Computed values

Calculations on the (010) surface of BeZn3SeTe3 [Cm] (8.3 Å film) with vdW-DF3-opt1 yield an ionization energy of 5.53 eV.